Calculated properties

nickel gold antimonide (Ni3AuSb8) in R-3, neutral Sb on the Au site, supercell size: 48 atoms by BEEF-vdW => near-Fermi-level density of states (DOS, window half-width ≈ 0.4 eV) 0.431 states/eV per atom
Ba2Bi2O2Te3 in C2/m by HSE06 => calculated electronic band gap 1.7 eV